DFT results

With r²SCAN, we obtain for orthorhombic Mg6TaNbN6 [Amm2, No. 38] a polycrystalline transverse sound velocity of 3.450 km/s and a Debye temperature from elastic wave velocities of 485.8 K.
Calculations on RbK3Ag4Se4 [I4mm] with GGA-PBEsol yield a polycrystalline transverse sound velocity of 1.637 km/s and a Debye temperature from elastic wave velocities of 184.5 K.
With PET-OMat-S (machine-learned potential), we obtain for monoclinic PbSiGe4 [Cc, No. 9] a polycrystalline transverse sound velocity of 2.441 km/s and a Debye temperature from elastic wave velocities of 272.2 K.
Calculations on orthorhombic NiCu3 [Pmmm, No. 47] with r²SCAN yield a polycrystalline transverse sound velocity of 2.598 km/s and a Debye temperature from elastic wave velocities of 388.9 K.